DFT results

crystal  symmetry  system  method  average volume per atom [A^3/atom]
CuMnSi4V10  I-42m, tetragonal  at 10 GPa  PET-MAD-S 1.6 (machine-learned potential)  11.9